DD-r2SCAN gives Si on Hf's site next to interstitial N in monoclinic HfO2 (P21/c) (in its lowest form at each charge) (remark: the supercell may bias an open shell's anisotropy; not checked against measurements) a rate of change of the formation energy with equibiaxial tensile strain in (001), charge +2, Fermi level at the top of the valence band of -94 meV/% and a formation energy change per unit tensile strain under [100] uniaxial stress, q = +2, E_F at the valence band maximum of 72 meV/%.